Within learned potential, on a structure that it relaxed and DFT didn't, the (110) face of intermetallic MnCo₅Al₄ [No. 123] (slab: large) is found to have a MLIP adsorption energy of F (MLIP-relaxed structure, no DFT relaxation) of -0.874 eV.

Within learned potential, on a structure that it relaxed and DFT didn't, the (210) face of MnCoP (manganese cobalt phosphide) [No. 62] (slab: large) is found to have a MLIP adsorption energy of F (MLIP-relaxed structure, no DFT relaxation) of -0.416 eV.

The (110) face of intermetallic Ti₅Cu₃ [No. 123] (slab: large) was studied in learned potential, on a structure that it relaxed and DFT didn't, where its MLIP adsorption energy of F (MLIP-relaxed structure, no DFT relaxation) equals -2.48 eV.

The (111) face of MnFeB₂ (manganese iron boride) [No. 38] (slab: large) was studied in learned potential, on a structure that it relaxed and DFT didn't, where its MLIP adsorption energy of F (MLIP-relaxed structure, no DFT relaxation) equals -0.537 eV.

Within learned potential, on a structure that it relaxed and DFT didn't, the (110) face of Ti₅Te₄ (titanium telluride) [No. 87] (slab: large) is found to have a MLIP adsorption energy of F (MLIP-relaxed structure, no DFT relaxation) of -1.428 eV.